Simulation summary

As_Si at the a-Pt0.50Si0.50/Si contact (plane 4, site 1, 4 Si neighbours, sample 1); r2SCAN; dopant-induced volume change 2.16 Å3; energy remaining after the dopant is removed 0.0010 eV; magnitude of the irreversible volume change left after dopant removal 0.34 Å3
Al_Si at the a-Ti0.50Si0.50/Si contact (plane 3, site 1, 4 Si neighbours, sample 14); r2SCAN (remark: the film changed); dopant-induced volume change 6.08 Å3; energy remaining after the dopant is removed -0.086 eV; magnitude of the irreversible volume change left after dopant removal 4.4 Å3
C_Ge at the a-Ti0.33(Si,Ge)0.67/Si0.5Ge0.5 interface (layer 1, site 3, neighbors: 1 Ti + 2 Ge + 1 Si, sample 2); r2SCAN; dopant-induced volume change -6.86 Å3; energy remaining after the dopant is removed -0.0010 eV; magnitude of the irreversible volume change left after dopant removal 0.19 Å3
substitutional P on Ge site 4 of plane 2, with 2 Ge and 2 Si nearest neighbors, in sample 3 of an amorphous Ti0.33(Si,Ge)0.67 contact to Si0.5Ge0.5; r2SCAN; dopant-induced volume change -3.10 Å3; energy remaining after the dopant is removed 0.00062 eV; magnitude of the irreversible volume change left after dopant removal 0.0037 Å3
Sb for Ge in the film (site 3, with 1 Ti and 3 Si as neighbours) at a contact of amorphous Ti0.50(Si,Ge)0.50 on Si0.5Ge0.5, sample 7; r2SCAN; dopant-induced volume change 6.40 Å3; energy remaining after the dopant is removed 0.00074 eV; magnitude of the irreversible volume change left after dopant removal 0.20 Å3
substitutional Ga on Ge site 3 of plane 5, with 1 Ge and 3 Si nearest neighbors, in sample 4 of an amorphous Ti0.50(Si,Ge)0.50 contact to Si0.5Ge0.5; r2SCAN; dopant-induced volume change -1.98 Å3; energy remaining after the dopant is removed 0.0010 eV; magnitude of the irreversible volume change left after dopant removal 0.90 Å3
P_Si at the a-Ti0.33Si0.67/Si contact (plane 4, site 1, 4 Si neighbours, sample 3); r2SCAN; dopant-induced volume change -1.77 Å3; energy remaining after the dopant is removed 0.00051 eV; magnitude of the irreversible volume change left after dopant removal 0.37 Å3
sulfur dopant replacing germanium at film site 7, next to 4 Ti and 1 Ge atoms, in sample 2 of an amorphous Ti0.50Ge0.50 contact to germanium; r2SCAN; dopant-induced volume change -1.46 Å3; energy remaining after the dopant is removed 0.00031 eV; magnitude of the irreversible volume change left after dopant removal 0.037 Å3
Sb_Si defect coordinated to 3 Ti and 3 Si at site 1 in plane 1 of Si/a-Ti0.50Si0.50 junction sample 11; r2SCAN; dopant-induced volume change 6.04 Å3; energy remaining after the dopant is removed 0.00043 eV; magnitude of the irreversible volume change left after dopant removal 0.038 Å3
B_Si at the a-Ni0.50Si0.50/Si contact (plane 2, site 1, 4 Si neighbours, sample 4); r2SCAN; dopant-induced volume change -11.1 Å3; energy remaining after the dopant is removed 0.0016 eV; magnitude of the irreversible volume change left after dopant removal 0.083 Å3
C for Si in plane 1 (site 2, with 3 Hf and 3 Si as neighbours) at a contact of amorphous Hf0.50Si0.50 on Si, sample 3; r2SCAN; dopant-induced volume change -9.00 Å3; energy remaining after the dopant is removed 0.0012 eV; magnitude of the irreversible volume change left after dopant removal 0.45 Å3
Se for Si in the film (site 1, with 3 Ge and 1 Si as neighbours) at a contact of amorphous Ti0.50(Si,Ge)0.50 on Si0.5Ge0.5, wide sample 1; r2SCAN; dopant-induced volume change 3.43 Å3; energy remaining after the dopant is removed 0.00074 eV; magnitude of the irreversible volume change left after dopant removal 0.31 Å3